When GeSe (Pmn21, No. 31) is calculated with r2SCANh, the calculated band gap is 1.15 eV. When GeSe (orthorhombic) is measured, the band gap is 1.2 eV (approximate value).